First-principles data

Ga₂AlSb₃ (P31m) was studied in HSE06, where its theoretical smallest direct gap equals 0.786 eV.
Within HSE06, ordered LiIn₀.₅Ga₀.₅Te₂ (I4̄2m) is found to have a theoretical smallest direct gap of 1.598 eV and a hole mass (harmonic mean over directions) of 0.372 m_e.